Computed values

When Zr₃Te in I4̄ (at 300 K) is calculated with r²SCAN, the median mean free path of heat carriers is 39 nm, the median velocity of the phonons responsible for heat conduction is 2.3 km s⁻¹ and the median lifetime of heat-carrying phonons is 15 ps.

We ran r²SCAN on CoPS in Pca21 and found that its elastic stiffness constant C44 is 117 GPa, its elastic stiffness constant C55 is 116 GPa and its elastic stiffness constant C66 is 118 GPa.

When SrBi₂O₆ in P3̄1m is calculated with r²SCAN (remark: without LO-TO splitting), the maximum zone-center phonon frequency (no LO-TO splitting) is 577 1/cm.

When MgGa2GeN4 in I-42m (at 600 K) is calculated with r²SCAN, the cubic-to-harmonic force ratio in percent at classical thermal displacements is 20, the four-phonon share of heat-carrying phonon scattering in per cent is 6 and the coherence contribution to lattice thermal conductivity in percent is 1.

We ran r2SCAN + SOC on negative charge carriers (e⁻) in YPdAs in Pnma (remark: The undoped crystal's own electrons and holes change the coefficient by 10 μV/K or more up to 10¹⁹ per cm³ at 300 K, up to 10²⁰ at 600 K and up to 10²⁰ at 900 K, and the second set's often at heavier doping and lower temperature too. Those values hang on the gap, and on giving electrons and holes the same relaxation time. r2SCAN can close a real gap. HSE06 gives these bands a gap of 0.02 eV) and found that its thermopower at 600 K for a doping level of 1e+18 cm⁻³ is -11 μV K⁻¹, its thermopower at 600 K for a doping level of 1e+19 cm⁻³ is -25 μV K⁻¹, its thermopower at 600 K for a doping level of 1e+20 cm⁻³ is -127 μV K⁻¹ and its thermopower at 600 K for a doping level of 1e+21 cm⁻³ is -90 μV K⁻¹.

We ran r2SCAN+rVV10 on SnGeS2 in Pmc21 (at 600 K) and found that its phonon frequency at which cumulative κ_lat reaches 50% of the total is 47 1/cm and its phonon frequency at which cumulative κ_lat reaches 90% of the total is 120 1/cm.

We ran r2SCAN+rVV10 on WOCl4 in I4 and found that its distance to the convex hull is 0.0 meV/atom, its crystal binding energy relative to isolated atoms is 4.19 eV/atom, its volumetric mass density is 4.09 g/cm³ and its formation energy per atom including spin-orbit coupling is -1.430 eV/atom. Experimentally, WOCl4 (I4) has a density of 3.95 g/cm³ (tetragonal) and a formation enthalpy of -161.7 kcal/mol.

We ran r2SCAN + SOC on Ba₂CaSnS₄ in P2/m and found that its S (undoped, highest-σ direction, 900 K) is -301 μV K⁻¹, its 900 K undoped thermopower along the axis of second-highest σ is -513 μV K⁻¹ and its undoped Seebeck coefficient along the third-best conducting direction at 900 K is -427 μV K⁻¹.

When GaAl₃O₆ in P1̄ is calculated with r²SCAN, the rms vibrational amplitude of gallium along a single axis at T = 0 K is 0.035 Å, the rms vibrational amplitude of aluminum along a single axis at T = 0 K is 0.042 Å and the rms vibrational amplitude of oxygen along a single axis at T = 0 K is 0.050 Å.

When holes in LiSrAl3N4 in P-1 is calculated with r2SCAN + SOC, the max. power factor/τ (T = 300 K) is 7.9 ×10¹⁰ W/(m K² s), the max. power factor/τ (T = 600 K) is 14 ×10¹⁰ W/(m K² s) and the max. power factor/τ (T = 900 K) is 18 ×10¹⁰ W/(m K² s).

We ran r2SCAN+U on Ba₂W₃O₁₀ in C2/m and found that its distance to the convex hull is 41 meV/atom and its volumetric mass density is 8.01 g/cm³.

When Ba₂P₂Se₆ in P2₁/c (at 600 K) is calculated with r2SCAN+rVV10, the frequency at which the normalised accumulated lattice thermal conductivity for 100 nm crystallites reaches 50% is 26 1/cm and the frequency at which the normalised accumulated lattice thermal conductivity for 100 nm crystallites reaches 90% is 71 1/cm.